First-principles data

δ1-molybdenum mononitride; DFT-r2SCAN; thermal expansion coefficient along the a axis at 300 K 6.2 ×10⁻⁶ K⁻¹; thermal expansion coefficient along the b axis at 300 K 6.2 ×10⁻⁶ K⁻¹; lattice thermal expansion coefficient (1/c)(dc/dT) at 300 K 11.0 ×10⁻⁶ K⁻¹
LaVO3 (P21/c); r²SCAN+U; thermal expansion coefficient along the a axis at 300 K 10.7 ×10⁻⁶ K⁻¹; thermal expansion coefficient along the b axis at 300 K 38.0 ×10⁻⁶ K⁻¹; lattice thermal expansion coefficient (1/c)(dc/dT) at 300 K -16.7 ×10⁻⁶ K⁻¹
trigonal Cd3Te2S (No. 156); r²SCAN+rVV10; thermal expansion coefficient along the a axis at 300 K 5.4 ×10⁻⁶ K⁻¹; thermal expansion coefficient along the b axis at 300 K 5.4 ×10⁻⁶ K⁻¹; lattice thermal expansion coefficient (1/c)(dc/dT) at 300 K 1.5 ×10⁻⁶ K⁻¹
orthorhombic zinc selenite (No. 61); DFT-r2SCAN; thermal expansion coefficient along the a axis at 300 K 27.0 ×10⁻⁶ K⁻¹; thermal expansion coefficient along the b axis at 300 K -6.7 ×10⁻⁶ K⁻¹; lattice thermal expansion coefficient (1/c)(dc/dT) at 300 K 16.5 ×10⁻⁶ K⁻¹
huntite-type yttrium aluminium borate; DFT-r2SCAN; thermal expansion coefficient along the a axis at 300 K 1.5 ×10⁻⁶ K⁻¹; thermal expansion coefficient along the b axis at 300 K 1.5 ×10⁻⁶ K⁻¹; lattice thermal expansion coefficient (1/c)(dc/dT) at 300 K 9.8 ×10⁻⁶ K⁻¹ [experiment: linear thermal expansion coefficient = 12.5 10⁻⁶/K (single crystal, along c)]
Ti4GeSi7 (I212121); DFT-r2SCAN; thermal expansion coefficient along the a axis at 300 K 11.1 ×10⁻⁶ K⁻¹; thermal expansion coefficient along the b axis at 300 K 7.8 ×10⁻⁶ K⁻¹; lattice thermal expansion coefficient (1/c)(dc/dT) at 300 K 10.6 ×10⁻⁶ K⁻¹
tetragonal SrNi2P2 (No. 139); DFT-r2SCAN; thermal expansion coefficient along the a axis at 300 K 19.2 ×10⁻⁶ K⁻¹; thermal expansion coefficient along the b axis at 300 K 19.2 ×10⁻⁶ K⁻¹; lattice thermal expansion coefficient (1/c)(dc/dT) at 300 K 1.2 ×10⁻⁶ K⁻¹
calcium ferrite-type magnesium aluminium oxide (No. 62); DFT-r2SCAN; thermal expansion coefficient along the a axis at 300 K 6.0 ×10⁻⁶ K⁻¹; thermal expansion coefficient along the b axis at 300 K 9.1 ×10⁻⁶ K⁻¹; lattice thermal expansion coefficient (1/c)(dc/dT) at 300 K 11.2 ×10⁻⁶ K⁻¹ [experiment: MgAl2O4 (cubic, Fd-3m): linear thermal expansion coefficient = 7.6 10⁻⁶/K (298 K); MgAl2O4 (spinel, Fd-3m): linear thermal expansion coefficient = 7.6 10⁻⁶/K]